Calculated properties

## Mn4 Nb5 Ru1 (P4/mmm)
r²SCAN results
remark: doubtful: two programs disagree under PBEsol
n at 589 nm: 5.209
k at 589 nm: 4.018

## B1 Ta2 (I4/mcm)
PBEsol results
remark: doubtful: two programs disagree under PBEsol
n at 589 nm: 3.631
k at 589 nm: 2.614
k at 193 nm: 1.885

## Hf2 Se3 Te3 Ti1 (P3m1)
MS-PBEl results
n at 589 nm: 3.070
n at 193 nm: 1.833
k at 193 nm: 1.724

## C1 N1 Ti1 Zr1 (P4mm)
PBEsol results
n at 589 nm: 2.435
n at 193 nm: 2.013
k at 193 nm: 1.863

## Cs1 N2 Sb1 (Fd-3m)
PBEsol results
remark: doubtful: two programs disagree under PBEsol
n at 589 nm: 2.791
k at 589 nm: 0.559

## Hf2V3Fe (R-3m)
PBEsol results
remark: doubtful: two programs disagree under PBEsol
n at 589 nm: 2.824
k at 589 nm: 4.044
k at 193 nm: 2.087